Calculated properties

Task: estimate the SevenNet-l3i5 (machine-learned potential) result for monoclinic Ag4OF [P2/m].
Answer: mixing enthalpy with respect to P-3m1 Ag2F and P-3m1 Ag2O -15.68 meV atom⁻¹